| crystal | space group | theory | result |
|---|---|---|---|
| cubic CoRuZnGe | F-43m, No. 216 | r²SCAN | nearest neighbours (Co–Zn) 2.54 Å; nearest neighbours (Ru–Ge) 2.54 Å; nearest neighbours (Ru–Zn) 2.54 Å |
| CaMgPtGa | C2/m | r²SCAN | nearest neighbours (Pt–Ga) 2.58 Å; nearest neighbours (Mg–Pt) 2.76 Å; nearest neighbours (Ca–Pt) 2.96 Å |